Calculated properties

The O atom (of those within 4 Å) whose 1s level changes most at an O vacancy holding one H (charge -1; with two electrons trapped on metals) in amorphous oxide of Ga and Zn in the atomic ratio 5:1 was studied in LAK on r2SCAN geometries (remark: such values missed their lab check; a learned potential made the glass; some sites include a lasting rearrangement of the glass), where its absolute value of C_Q(¹⁷O), averaged over 27 sites equals 4.58 MHz, its minimum magnitude of the ¹⁷O quadrupolar coupling constant C_Q over 27 sites equals 2.02 MHz, its maximum magnitude of the ¹⁷O quadrupolar coupling constant C_Q over 27 sites equals 6.38 MHz, its SD (1σ) of abs(C_Q) for ¹⁷O over 27 sites equals 1.02 MHz, its ¹⁷O NQCC magnitude abs(C_Q), averaged over the 4 sites where it is bonded to 2 Ga equals 5.75 MHz and its mean abs(C_Q) of ¹⁷O bonded to 2 Ga and 1 Zn (4 sites) equals 4.43 MHz.
Within rev-vdW-DF2, the band of the S-H stretch of SH bonded to three Mo (one mode per cell) at the reacting site after the step H2S → SH* + H* (H2S dissociates at a bond to H) on Mo(110)-(2×1)-O surface, 0.5 ML O in threefold hollows (1.1 nm² cell) (remark: not checked against measurements; the product may have lower forms) is found to have an infrared band strength per cell for out-of-plane polarisation of 0.9 km/mol.
Within HSE06, Al on Ga's site next to Mn on Ga's site in wurtzite GaN [P63mc] (charge +1, spin 3/2, about C1 symmetry, nucleus: Ga with 4 N at 1.93 to 2.00 Å, 3.21 Å from the atom with the most spin) is found to have a CQ(⁶⁹Ga) of 16.6 MHz, an asymmetry parameter η of 0.42, a Voronoi spin population of the atom of 0.009 electrons, a site-projected net spin of s character (PAW sphere) of 0.004 electrons and a p contribution to the site's PAW-sphere spin magnetisation of 0.007 electrons.
a Ga vacancy with added 3 H near the interface of Si3N4 on the polar faces of Al0.25Ga0.75N (3.2 Å into the Al0.25Ga0.75N from interface 1, the metal face, (0001), of Al0.25Ga0.75N against Si3N4) was studied in r2SCAN (remark: one site in one model; shallow levels aren't counted), where its stable charge state across the Al0.25Ga0.75N band gap equals 0.00 e.
Within HSE06, Y on Al's site next to interstitial N in wurtzite AlN [P63mc] (charge +2, spin 1/2, about C1 symmetry, nucleus: N with 4 Al at 1.82 to 1.91 Å, 3.33 Å from the atom with the most spin) is found to have an isotropic hyperfine parameter A_iso of ¹⁴N of 5.32 MHz, an axial part b of the ¹⁴N hyperfine interaction (A∥ = a_iso + 2b) of 1.61 MHz, a ¹⁴N nuclear quadrupole coupling constant of -0.43 MHz, an asymmetry parameter η of 0.68, a Voronoi spin population of the atom of 0.028 electrons and a site-projected net spin of s character (PAW sphere) of 0.002 electrons.
the reaction Hf(NH2)(Cp)* → Hf(Cp)* + NH2* on Hf/N-terminated HfN(100) was studied in optB88-vdW//rev-vdW-DF2 (remark: this method puts whole depositions too far uphill), where its reaction energy with each species adsorbed separately equals 1.18 eV.
a single Si adatom on Si(100)-(2×1), with one Cl on each dimer atom was studied in r2SCAN+rVV10 (remark: not checked against measurements; a lower site may have been missed; one such structure, met by chance), where its adsorption energy vs. the gas-phase atom in the incorporated or restructured geometry equals -2.806 eV.
Within r2SCAN+rVV10 with HSE06 band edges, interstitial Ag in Al2SbAs [P-4m2] (an ordered alloy, in the growth that favours it most, with chemical potentials relative to the elements of 0 eV for Ag) (remark: a lower state may be missing; not checked against measurements) is found to have a formation energy (charge +1, Fermi level at VBM) of 0.57 eV and a defect formation energy E^f for a mid-gap Fermi level of 1.24 eV.